DFT results

crystal & case & functional & remark & log10 of the uptake rate on W(110) over that on TiO2 (150 °C) \\
\hline
clean W(110) surface versus an a-TiO$_2$ surface with 4.1 OH groups per nm² & initial uptake of tetrakis(dimethylamido)hafnium after the inhibitor (dimethylamino)trimethylsilane (100 Pa; a layer with a one-molecule gap in each cell wherever it stays), precursor at 10 Pa & transition-state theory on r2SCAN+rVV10 (no better than guessing on published processes) & this method missed its lab check on sticking probabilities; first steps on ideal surfaces, not a film's selectivity; one patch of a glass that a learned potential made; this approach missed its lab check on selectivity; uptake on TiO2 may be too low; uptake on W(110) may be too high & 0.0 \\